Simulation summary

Calculations on the point defect Br<sub>F</sub> in orthorhombic yttrium trifluoride (Wyckoff position 4c, coordinated by 3 Y and 8 F at 2.63 Å on average) with DD-RSH-CAM yield a d<sub>min</sub>(Br–F), q = +4 of 1.75 Å, a displacement of Br from the lattice site in charge state +4 of 1.27 Å, a d<sub>min</sub>(Br–F), q = +2 of 1.90 Å, a displacement of Br from the lattice site in charge state +2 of 0.68 Å, a d<sub>min</sub>(Br–F), q = +1 of 2.64 Å and a displacement of Br from the lattice site in charge state +1 of 0.23 Å.